DFT results

Task: estimate the r2SCAN+rVV10 result for the band of the Si-N stretch of NH2 bonded to Si (mixed with the motion of the slab's own bonds; 6 modes per cell) at the reacting site before the step N-MoF5* + NH3 → N-MoF4(NH2)* + HF (earlier: MoF6 binds at N-H and loses F as HF; one surface proton had also moved) on β-phase Si3N4 (0001) surface with areal densities of 6.0 NH2/nm² and 6.0 NH/nm² (cell area 1.5 nm²).
Answer: mean length of the stretching bonds 1.713 Å and Cartesian force constant between the bond's two atoms (along the bond) 21.9 eV/Å²